Computed values

ωB97M-V//ωB97X-D3(BJ) run on gas-phase dissociative ionization e⁻ + Ga(acac)2 → Ga(acac)⁺ + acac + 2 e⁻, acac: acetylacetonato (remark: not checked against measurements) finished: thermodynamic threshold (T = 0 K) = 9.78 eV
r2SCAN on HSE06 geometries run on monoclinic ZrO2 (P21/c), N on O's site next to a vacancy of O, charge 0, spin 1/2, on the O site with 4 Zr at a mean 2.21 Å and the O site with 3 Zr at a mean 2.09 Å, about C1 symmetry, nucleus: Zr with 6 O at 2.08 to 2.28 Å and 1 N at 2.21 Å, 6.23 Å from the atom with the most spin (remark: hardly checked against measurements for such a metal; the orbital term is left out, and may be large; the isotropic part lacks core polarization; in a test radical the isotropic part was over 25% off the all-electron value) finished: b(⁹¹Zr) (axial hf coupling, A∥ = a + 2b) = -0.94 MHz
HSE06 on r2SCAN geometries run on a-InGaZnO4 (cooling rate 270 K/ps), Zn atom (bonded to 5 O; to 4 O without the defect; 2.58 Å from the defect) at interstitial H (charge -1; as a hydroxyl; nearest metals Ga at 2.6 Å, Zn at 2.6 Å, Ga at 2.7 Å, Zn at 2.7 Å and In at 3.0 Å) (remark: such values missed their lab check; a learned potential made the glass; it may ionize in a larger cell; metals trap two of the electrons, and in HSE06 such forms are almost never as stable as charge +1; includes a lasting rearrangement of the glass) finished: ⁶⁷Zn NMR quadrupolar coupling parameter C_Q = -22.0 MHz
GGA-PBEsol run on TiO2:Ga,Li (rutile, 1 Ga_Ti + 1 Li_i in 8 f.u.), lowest-energy configuration found, zero stress, space group P-1, axes of the ideal rutile cell with a ≤ b (remark: not checked against measurements) finished: lattice parameter along the a axis = 4.568 Å, b lattice parameter = 4.699 Å, cell length c = 2.932 Å, volume per formula unit = 31.47 Å³, maximum angular distortion of the unit cell from 90° = 0.3 °
transition-state theory on HSE06-D3(BJ)//r2SCAN+rVV10 run on amorphous SiO2 with 4.1 OH per nm², reaction O-[C4H12NSi]* + Ru(EtCp)(NC4H4) → O-Ru(NC4H4)* + [C4H12NSi]EtCp (Ru(EtCp)(NC4H4) = (ethylcyclopentadienyl)(pyrrolyl)ruthenium) at a full inhibitor layer of bis(dimethylamino)dimethylsilane (bound by SiMe2(NMe2)2 + H* → SiC4H12N* + C2H7N; 2.1 per nm²), less one molecule per cell,, 1.45 nm² cell, gas at 10 Pa (remark: not checked against measurements; from a constrained structure, not a true saddle; one patch of a glass that a learned potential made; the reference layer relaxed to a lower form; the slab has a lower form; with estimated vibrations) finished: log10(k/s⁻¹) from the adsorbed state at 250 °C = -38.9
optB88-vdW//r2SCAN+rVV10 run on bare (110) face of molybdenum, trimethylaluminium adsorbed, lateral cell area: 1.12 nm² (remark: not checked against measurements; a lower, reacted state exists) finished: energy change on adsorption of the intact molecule (negative if bound) = -1.76 eV
binary-encounter-Bethe (BEB) theory on Hartree-Fock orbitals with an ωB97M-V threshold run on gaseous Y(OMe)3, name: trimethoxoyttrium (remark: not checked against measurements; its ionization threshold is unsure; Hartree-Fock's electronic state may differ from DFT's) finished: maximum total electron ionization cross section σ_max = 17.7 Å², electron energy at the ionization cross section maximum = 83 eV
r2SCAN+rVV10 run on organosilicate glass (SiCOH) with CH3/Si = 2/3 (Si27C18O45H54 model), reaction Si-O + HCl → Si-Cl + H-O of one molecule with one Si-O bond, lowest value found among bonds of this type (remark: barely checked against measurements; the glass is a bond-switching model; probably about 0.2 eV too low, to judge by coupled cluster on molecules) finished: transition-state energy relative to the gas-phase molecule and pristine glass = 0.74 eV
ωB97M-V//r2SCAN+rVV10 run on a-Si3N4 with 4.3 NH2/nm² and 4.3 NH/nm², reaction N-H* + HfCp(NMe2)3 → N-Hf(C5H5)(NMe2)2* + HNMe2 (HfCp(NMe2)3 = (cyclopentadienyl)tris(dimethylamido)hafnium) at a full inhibitor layer of pivalic acid (bound by tBuCOOH + NH2* → C5H9O2* + NH3; 3.4 per nm²), lateral cell area: 1.16 nm² (remark: not checked against measurements; from a constrained structure, not a true saddle; its edge-sharing tetrahedra may be unusually reactive; one patch of a glass that a learned potential made; the slab has a lower form) finished: transition-state level, with the zero of energy at the separated reactants = 9.23 eV, energy barrier with respect to the adsorbed state = 10.10 eV, ETS(inhibited) − ETS(uninhibited), each at its best site = 9.77 eV
scalar-relativistic CCSD(T) run on an isolated pair of neutral Ga and Y atoms, lowest electronic state found, head-on collision, by centre-of-mass energy (remark: not checked against measurements) finished: r_min at 1 eV = 2.142 Å, r_min at 3 eV = 1.948 Å, r_min at 10 eV = 1.664 Å, r_min at 30 eV = 1.380 Å, r_min at 100 eV = 1.081 Å, r_min at 300 eV = 0.829 Å
RPBE//r2SCAN+rVV10 run on ZrF4 (β polymorph), (100) surface, reaction Zr(C2H5)2* + F* + Zn(C2H5)2(g) → Zr(C2H5)3* + ZnF(C2H5)(g) at a top Zr atom (originally bonded to 6 F), lateral cell area of 1.54 nm² (remark: not checked against measurements) finished: energy change on ligand uptake = 1.71 eV
r2SCAN+rVV10 run on H-covered Si(110), reaction H* + H* → H2(g) (recombinative desorption) at two top atoms that surface each other across a trough (Si-H and Si-H), 1.25 nm² cell (remark: this method missed its lab check on barriers) finished: E_act = 2.37 eV, reverse barrier from the adsorbed products = 0.11 eV